Compound  Space group  Theory  ΔHf [eV per atom]
TiTaGe2Si2  F222  PW91  -0.4
Y2MnFeO6  P21/c  PBE+U  -2.9
La2Si2O7 (lanthanum disilicate)  Cmc21, #36  PBEsol  -3.2
HfTi2W3N6  P3m1, #156  PBEsol  -1.0